Computed values

Crystal	Space group	Method	Remark	Lattice constant a [Å]	Lattice constant b [Å]	Lattice constant c [Å]	Cell angle α [degrees]	Cell angle β [degrees]	Cell angle γ [degrees]
tungsten(VI) oxytetrafluoride (WOF₄)	P-1	HSE06+D3	D3 may have made this false	5.090	8.638	8.661	112.34	93.07	93.40